First-principles data

crystal  symmetry  system  theory  remark  Bader charge of the Ru atom (defect charge +4) [e]
stibnite Sb2S3  Pnma  interstitial Ru  r2SCAN+rVV10  this charge state isn't settled  0.71